Calculated properties

amorphous Fe86B14 by r²SCAN (remark: a learned potential made the glass) -> harmonic heat capacity at 500 K 0.479 J/g·K, harmonic heat capacity at 600 K 0.486 J/g·K